{"compound": "amorphous Al2O3 surface bearing 7.2 OH groups per nm²", "system": "reaction Ru(tmm)(CO)3 → Ru(tmm)(CO)2* + CO (Ru(tmm)(CO)3 = tricarbonyl(trimethylenemethane)ruthenium) at a full inhibitor layer of bis(dimethylamino)dimethylsilane (bound by SiMe2(NMe2)2 + H* → SiC4H12N* + C2H7N; 1.8 per nm²), less one molecule per cell,, 1.11 nm² periodic slab model", "method": "ωB97M-V//r2SCAN+rVV10", "remark": "not checked against measurements; one patch of a glass that a learned potential made; the slab has a lower form", "reaction energy (from the separated reactants to the adsorbed products) [eV]": -0.13, "reaction energy (from the separated reactants to the separated products) [eV]": 0.22}
{"compound": "the reaction ring-C6* → chain-C6* on Co/Si-terminated CoSi(100)", "system": "chain-C6: a chain of bare carbon atoms, ring-C6: a ring of bare carbon atoms", "method": "RPBE//rev-vdW-DF2", "remark": "not checked against measurements; the surface itself rearranges", "reaction energy (each species adsorbed separately) [eV]": -1.55}